DFT results

## Al(CH3)2Cl adsorbed on Al-terminated θ-CuAl2(001) precovered with 1.1 iPr-amd per nm², 1.83 nm² cell, iPr-amd: N,N'-diisopropylacetamidinate
rev-vdW-DF2 results
minimum Al-Al bond length between adsorbate and surface: 2.78 Å
shortest interfacial Cl–Al bond, adsorbate Cl to surface Al: 2.45 Å
longest Al-C bond length in the adsorbate: 1.99 Å
r(Al–Cl) within the adsorbate: 2.32 Å

## Al(CH3)2 adsorbed on Al-terminated Al3Ti(110) precovered with 3.6 N(CH3)2 per nm², 1.4 nm² cell
rev-vdW-DF2 results
remark: the layer rearranges into a higher form than its reference, and a lower one may exist; an adsorbed state may be short-lived
minimum Al-Al bond length between adsorbate and surface: 2.64 Å
shortest interfacial Al–Ti bond, adsorbate Al to surface Ti: 2.88 Å
shortest interfacial C–Al bond, adsorbate C to surface Al: 2.30 Å
longest Al-C bond length in the adsorbate: 2.16 Å
longest C-H bond length in the adsorbate: 1.11 Å